Task: estimate the RPBE on rescaled r2SCAN geometries result for a free-standing 1.24 nm thick (100) film of CoSi2 (space group Fm-3m) (9 atomic layers, both faces Si-terminated, with 7.1 H atoms/nm² adsorbed in an ordered layer on the top face) (remark: this method missed its lab check on elements' work functions).
Answer: work function (mean of the top and bottom faces) 4.65 eV